ordered Cd$_{0.5}$Hg$_{0.5}$Se$_{0.75}$Te$_{0.25}$ (P3m1, #156), $\mathrm{Sb_{Se}}$ center (next to 1 Cd and 3 Hg), 1 in 12 by LDA (remark: doubtful: it includes the strain energy of another functional's geometry) -> substitutional energy 1.29 eV